DFT results

When the reaction SiH3(NSi2H6) → SiH2(NSi2H6)* + H* on bare Cu(111) (0.88 nm² cell) is calculated with r2SCAN+rVV10, the Si–H separation at the saddle point for the bond that breaks is 1.85 Å, the lower bound on the magnitude of the imaginary vibrational frequency at the transition state is 401 cm-1 and the zero-point energy correction to the transition-state energy relative to the separated reactants is -0.16 eV.
We ran r2SCAN+rVV10 on the reaction Si2H5* → SiH* + SiH4(g) (elimination from an adsorbed fragment; the group's SiH3 leaves with one of its own H atoms) at two bonded surface atoms (Ge-Si2H5 and Ge-H) on otherwise H-passivated Ge(110) surface (surface supercell of 1.36 nm²) and found that its TS distance between the Si and H atoms that become bonded is 1.52 Å, its R(Si-Si) in the transition-state geometry, bond broken is 2.92 Å, its R(Si-H) in the transition-state geometry, bond broken is 1.97 Å and its lower bound on the imaginary vibrational wavenumber of the transition state is 59 cm-1.